PBEsol predicts that HfTi2NbO8 (Cmmm, #65) (lattice fixed to that of HfTi2VO8) (remark: doubtful) has an electronic density of states near the Fermi level (within about 0.4 eV) of 0.350 states/eV per atom.
PBE gives Au9HgSn2 (C2, #5) (biaxially strained by +3% in the (001) plane) an electronic density of states near the Fermi level (within about 0.4 eV) of 0.313 states/eV per atom, a strain energy of 7.468 meV per atom and a mean in-plane stress (negative in compression) of 1.768 GPa.